Computed values

1. c-BN, H interstitial defect (H_i), defects of charge +1 at 1 × 10²⁰ cm⁻³, no scattering by free electrons or holes: PBEsol (partly with r²SCAN force constants) + T-matrix and Boltzmann transport (remark: the same calculation in r2SCAN missed its lab check on dopants that give free carriers; the defect's scattering is probably a little low; from a small supercell, whose images affect the defect strongly; rough, as an atom is too loosely held to be harmonic) lattice thermal conductivity at 300 K (with only the defect's force-constant change, as if it had no mass) 496 W/(m K)
2. wurtzite GaN (P63mc), interstitial Al, charge +3, no free-carrier scattering, averaged over directions: PBEsol (partly with r²SCAN force constants) + T-matrix and Boltzmann transport (remark: the same calculation in r2SCAN missed its lab check on dopants that give free carriers; the defect's scattering is probably a little low; rough, as it's largely extrapolated to long waves) lattice thermal conductivity at 300 K (1e21 defects/cm³) 25.7 W/(m K)
3. zinc-blende GaAs (F-43m), Ni interstitial defect (Ni_i), neutral point defects, number density 1·10²⁰ cm⁻³: HSE06 (partly with r²SCAN force constants) + T-matrix and Boltzmann transport (remark: the same calculation in r2SCAN missed its lab check) lattice thermal conductivity at 300 K (with only the defect's force-constant change, as if it had no mass) 32.3 W/(m K)
4. 4H-SiC (P63mc), Zn on Si's site, 4H polytype, hexagonal (h) Si site, charge -2, no free-carrier scattering, averaged over directions: r²SCAN + T-matrix and Boltzmann transport (remark: this method missed its lab check on dopants that give free carriers; the defect's scattering is probably a little low) lattice thermal conductivity at 300 K (1e17 defects/cm³) 427 W/(m K), lattice thermal conductivity at 300 K (1e18 defects/cm³) 412 W/(m K), lattice thermal conductivity at 300 K (1e19 defects/cm³) 342 W/(m K), lattice thermal conductivity at 300 K (1e20 defects/cm³) 203 W/(m K), lattice thermal conductivity at 300 K (1e21 defects/cm³) 92.2 W/(m K)
5. c-BAs, F substitutional on As (FAs), neutral, F relaxed off-center, defect concentration 1 × 10²⁰ cm⁻³: HSE06 (partly with r²SCAN force constants) + T-matrix and Boltzmann transport (remark: the same calculation in r2SCAN missed its lab check; from a small supercell, whose images affect the defect strongly) lattice thermal conductivity at 300 K (with only the defect's mass change) 253 W/(m K), lattice thermal conductivity at 300 K (with only the defect's force-constant change) 94.8 W/(m K)
6. monoclinic ZrO2 (P21/c), Ga on Zr's site, charge -1, no free-carrier scattering, 1e20 defects/cm³, axes a < b < c: PBEsol (partly with r²SCAN force constants) + T-matrix and Boltzmann transport (remark: the same calculation in r2SCAN missed its lab check on dopants that give free carriers; the defect's scattering is probably a little low; the host's anharmonic force constants fit less well than usual) lattice thermal conductivity at 300 K (along a) 9.06 W/(m K), lattice thermal conductivity at 300 K (along b) 10.6 W/(m K), lattice thermal conductivity at 300 K (perpendicular to a and b) 8.16 W/(m K)
7. GaInZnO4 (R3m), H interstitial defect (H_i), ordered model, q = +1, n_def = 1×10²⁰ cm⁻³, without phonon-carrier scattering: r²SCAN + T-matrix and Boltzmann transport (remark: this method missed its lab check on dopants that give free carriers; the defect's scattering is probably a little low; the real, disordered material conducts heat much less well; rough, as an atom is too loosely held to be harmonic) lattice thermal conductivity at 300 K (perpendicular to c) 20.4 W/(m K), lattice thermal conductivity at 300 K (along c) 15.6 W/(m K)
8. α-Al2O3 (R-3c), Cu interstitial defect (Cu_i), defects of charge +1 at 1 × 10²⁰ cm⁻³, no scattering by free electrons or holes: HSE06 (partly with r²SCAN force constants) + T-matrix and Boltzmann transport (remark: the same calculation in r2SCAN missed its lab check on dopants that give free carriers; the defect's scattering is probably a little low) lattice thermal conductivity at 300 K (perpendicular to c) 27.8 W/(m K), lattice thermal conductivity at 300 K (along c) 29.7 W/(m K)
9. B1 MgO, vanadium substitutional on Mg, neutral defect with 3 unpaired electrons, concentration 1 × 10²⁰ cm⁻³: r²SCAN + T-matrix and Boltzmann transport (remark: this method missed its lab check; leaves out scattering by the defect's spin or reorientation) lattice thermal conductivity at 300 K (with only the defect's mass change) 47.7 W/(m K), lattice thermal conductivity at 300 K (with only the defect's force-constant change) 51.7 W/(m K)
10. 3C-GaP, H interstitial defect (H_i), defects of charge -1 at 1 × 10²⁰ cm⁻³, no scattering by free electrons or holes: r²SCAN + T-matrix and Boltzmann transport (remark: this method missed its lab check on dopants that give free carriers; the defect's scattering is probably a little low; may not be converged in the phonon mesh) lattice thermal conductivity at 300 K (free paths limited by boundaries to 20 nm) 6.21 W/(m K), lattice thermal conductivity at 300 K (free paths limited by boundaries to 100 nm) 12.6 W/(m K), lattice thermal conductivity at 300 K (free paths limited by boundaries to 1000 nm) 22.1 W/(m K)
11. C (Fd-3m), substitutional Li impurity (LiC), q = +1, spin moment 2 μB, Li relaxed off-site, without phonon-carrier scattering: HSE06 (partly with r²SCAN force constants) + T-matrix and Boltzmann transport (remark: the same calculation in r2SCAN missed its lab check on dopants that give free carriers; leaves out scattering by the defect's spin or reorientation; from a small supercell, whose images affect the defect strongly; rough, as a distortion around the defect is nearly unstable) lattice thermal conductivity at 300 K (1e17 defects/cm³) 2600 W/(m K), lattice thermal conductivity at 300 K (1e18 defects/cm³) 2450 W/(m K), lattice thermal conductivity at 300 K (1e19 defects/cm³) 1710 W/(m K), lattice thermal conductivity at 300 K (1e20 defects/cm³) 714 W/(m K), lattice thermal conductivity at 300 K (1e21 defects/cm³) 251 W/(m K)
12. c-Si, C interstitial defect (C_i), charge-neutral: r²SCAN + T-matrix and Boltzmann transport (remark: this method missed its lab check; rough, as its electronic state depends on the k-points; rough, as an atom is too loosely held to be harmonic) lattice thermal conductivity at 300 K (1e17 defects/cm³) 164 W/(m K), lattice thermal conductivity at 300 K (1e18 defects/cm³) 158 W/(m K), lattice thermal conductivity at 300 K (1e19 defects/cm³) 129 W/(m K), lattice thermal conductivity at 300 K (1e20 defects/cm³) 68.0 W/(m K)
13. β-Si3N4, Zn interstitial defect (Zn_i), defects of charge +2 at 1 × 10²⁰ cm⁻³, no scattering by free electrons or holes: PBEsol (partly with r²SCAN force constants) + T-matrix and Boltzmann transport (remark: the same calculation in r2SCAN missed its lab check on dopants that give free carriers; the defect's scattering is probably a little low; this method makes the pure crystal's conductivity far too high; rough, as an atom is too loosely held to be harmonic) lattice thermal conductivity at 300 K (perpendicular to c) 74.8 W/(m K), lattice thermal conductivity at 300 K (along c) 167 W/(m K)
14. w-AlN, As substitutional on N (AsN), direction-averaged, at a neutral defect density of 1e20 cm^-3: HSE06 (partly with r²SCAN force constants) + T-matrix and Boltzmann transport (remark: the same calculation in r2SCAN missed its lab check) lattice thermal conductivity at 300 K (with only the defect's mass change) 165 W/(m K), lattice thermal conductivity at 300 K (with only the defect's force-constant change) 193 W/(m K)
15. cubic AlAs, Sb substitutional on Al (SbAl), defects of charge +2 at 1 × 10²⁰ cm⁻³, no scattering by free electrons or holes: r²SCAN + T-matrix and Boltzmann transport (remark: this method missed its lab check on dopants that give free carriers; the defect's scattering is probably a little low) lattice thermal conductivity at 300 K (free paths limited by boundaries to 20 nm) 6.88 W/(m K), lattice thermal conductivity at 300 K (free paths limited by boundaries to 100 nm) 14.0 W/(m K), lattice thermal conductivity at 300 K (free paths limited by boundaries to 1000 nm) 23.7 W/(m K)
16. zinc-blende InP, Ag substitutional on In (AgIn), defects of charge -2 at 1 × 10²⁰ cm⁻³, no scattering by free electrons or holes: HSE06 (partly with r²SCAN force constants) + T-matrix and Boltzmann transport (remark: the same calculation in r2SCAN missed its lab check on dopants that give free carriers; the defect's scattering is probably a little low; the change in the bonds probably reaches beyond the atoms calculated) lattice thermal conductivity at 300 K (with only the defect's force-constant change) 32.2 W/(m K)
17. bixbyite In2O3 (Ia-3), P substitutional on O (PO), defect charge +5, off-center P resembling an interstitial next to a vacancy, scattering by free carriers excluded, 1e20 defects per cm³: HSE06 (partly with r²SCAN force constants) + T-matrix and Boltzmann transport (remark: the same calculation in r2SCAN missed its lab check on dopants that give free carriers; the defect's scattering is probably a little low; may not be converged in the phonon mesh; rough, as an atom is too loosely held to be harmonic) lattice thermal conductivity at 300 K (with only the defect's force-constant change) 5.67 W/(m K)
18. monoclinic HfO2 (P2_1/c), H substitutional on O (HO), H displaced from the 3-coordinated O site on relaxation, net charge -1, orientation average, excluding phonon scattering by free carriers: PBEsol (partly with r²SCAN force constants) + T-matrix and Boltzmann transport (remark: the same calculation in r2SCAN missed its lab check on dopants that give free carriers; the defect's scattering is probably a little low; the change in the bonds probably reaches beyond the atoms calculated; the host's anharmonic force constants fit less well than usual; rough, as an atom is too loosely held to be harmonic) lattice thermal conductivity at 300 K (1e17 defects/cm³) 13.1 W/(m K), lattice thermal conductivity at 300 K (1e18 defects/cm³) 13.1 W/(m K), lattice thermal conductivity at 300 K (1e19 defects/cm³) 12.7 W/(m K), lattice thermal conductivity at 300 K (1e20 defects/cm³) 10.1 W/(m K), lattice thermal conductivity at 300 K (1e21 defects/cm³) 5.31 W/(m K)
19. wurtzite ZnO (P63mc), C on O's site, neutral, 2 unpaired electrons, 1e20 defects/cm³: HSE06 (partly with r²SCAN force constants) + T-matrix and Boltzmann transport (remark: the same calculation in r2SCAN missed its lab check; leaves out scattering by the defect's spin or reorientation; the change in the bonds probably reaches beyond the atoms calculated; from a small supercell, whose images affect the defect strongly) lattice thermal conductivity at 300 K (perpendicular to c) 31.9 W/(m K), lattice thermal conductivity at 300 K (along c) 34.8 W/(m K)
20. alpha-Ga2O3 (R-3c), C substitutional on Ga (CGa), charge state +1, off-center C, free-carrier scattering neglected, defect concentration 1×10²⁰ cm⁻³, directionally averaged: HSE06 (partly with r²SCAN force constants) + T-matrix and Boltzmann transport (remark: the same calculation in r2SCAN missed its lab check on dopants that give free carriers; the defect's scattering is probably a little low) lattice thermal conductivity at 300 K (free paths limited by boundaries to 20 nm) 4.88 W/(m K), lattice thermal conductivity at 300 K (free paths limited by boundaries to 100 nm) 7.01 W/(m K), lattice thermal conductivity at 300 K (free paths limited by boundaries to 1000 nm) 9.94 W/(m K)
21. wurtzite BeO, H substitutional on O (HO), charge state -1, off-site H (interstitial–vacancy-like), free-carrier scattering neglected, directionally averaged: r²SCAN + T-matrix and Boltzmann transport (remark: this method missed its lab check on dopants that give free carriers; the defect's scattering is probably a little low) lattice thermal conductivity at 300 K (1e17 defects/cm³) 353 W/(m K), lattice thermal conductivity at 300 K (1e18 defects/cm³) 347 W/(m K), lattice thermal conductivity at 300 K (1e19 defects/cm³) 302 W/(m K), lattice thermal conductivity at 300 K (1e20 defects/cm³) 153 W/(m K), lattice thermal conductivity at 300 K (1e21 defects/cm³) 47.5 W/(m K)
22. rutile SnO2, P substitutional on Sn (PSn), +1 charge state, 1 × 10²⁰ defects per cm³, excluding scattering by free carriers, isotropic average: HSE06 (partly with r²SCAN force constants) + T-matrix and Boltzmann transport (remark: the same calculation in r2SCAN missed its lab check on dopants that give free carriers; the defect's scattering is probably a little low) lattice thermal conductivity at 300 K (with only the defect's force-constant change) 37.6 W/(m K)
23. cubic AlP, W substitutional on Al (WAl), charge state +1, 2 unpaired electrons, free-carrier scattering neglected, defect concentration 1 × 10²⁰ cm⁻³: PBEsol (partly with r²SCAN force constants) + T-matrix and Boltzmann transport (remark: the same calculation in r2SCAN missed its lab check on dopants that give free carriers; leaves out scattering by the defect's spin or reorientation) lattice thermal conductivity at 300 K (with only the defect's mass change) 33.8 W/(m K)
24. zinc-blende BP, N interstitial defect (N_i), defects of charge +1 at 1 × 10²⁰ cm⁻³, no scattering by free electrons or holes: PBEsol (partly with r²SCAN force constants) + T-matrix and Boltzmann transport (remark: the same calculation in r2SCAN missed its lab check on dopants that give free carriers; from a small supercell, whose images affect the defect strongly) lattice thermal conductivity at 300 K (with only the defect's force-constant change, as if it had no mass) 188 W/(m K)